## Si vacancy with added 4 H near the interface of SiO2 on Si(001) (model 3), distance from interface 1 into the Si: 3.4 Å
HSE results
remark: one site in one model; includes a wider rearrangement of the stack; not checked against measurements
binding energy (positive if bound) relative to 4 separate atoms of interstitial H 8.3 Å into the Si (Fermi level at the CBM of Si): 7.63 eV